DFT results

Q: What does HSE06@PBE give for MgZnGa4O8 in F-43m?
A: The computed minimum direct energy gap is 4.733 eV.
In experiments on Zn0.5Mg0.5Ga2O4 (alloy, spinel, Fd-3m), the optical gap is 4.75 eV (single crystal, 298 K, direct, from α² extrapolation, optical absorption).

Q: What does DFT (PBEsol) give for Mg2Cd4S3Se3 in P3m1 (at 8 GPa)?
A: The volume is 22.9 Å^3/atom.